{"formula": "Hf1 S6 Se2 Sn3", "sg": "P3m1", "case": "neutral point defect Sn_i, 36-atom cell", "xc": "HSE06+D3(BJ)", "remark": "doubtful", "total spin moment per cell [μB]": 0.500, "largest on-site spin moment [μB]": 0.051}
{"formula": "MgCd2Te3", "sg": "P3m1", "case": "neutral Mg vacancy (site 1 of 2), 36-atom cell, from the pure elements", "xc": "MS1", "remark": "doubtful: it includes the strain energy of another functional's geometry", "defect formation energy [eV]": 4.12}
{"formula": "Bi2 I2 S1 Te1", "sg": "Pm", "xc": "evGW0@PBEsol", "calculated energy band gap [eV]": 2.01}
{"formula": "Co7 Ge3 Si3 Zr4", "sg": "R3m", "case": "neutral point defect V_Co (6-fold site), 34-atom cell, from the pure elements", "xc": "r²SCAN+rVV10", "remark": "doubtful: it includes the strain energy of another functional's geometry", "defect formation energy [eV]": 2.53}
{"formula": "HfScZr6Sb4P4", "sg": "Cm", "xc": "r²SCAN+SOC", "electronic density of states near the Fermi level (within about 0.4 eV) [states/eV per atom]": 0.368}
{"formula": "Hf2 S4 Se2 Ti1", "sg": "C2/m", "case": "2D slab, 2 layers", "xc": "optPBE-vdW", "ionisation energy [eV]": 5.93}
{"formula": "B2 MoW", "case": "point defect Pb_Mo, 6.25% Pb", "xc": "MS0", "electronic density of states near the Fermi level (within about 0.4 eV) [states/eV per atom]": 0.472}
{"formula": "cubic magnesium silicide", "case": "(311) surface plane, 11.4 Å film", "xc": "rSCAN", "remark": "doubtful: it includes the strain energy of another functional's geometry", "γ_surf [J/m2]": 1.26}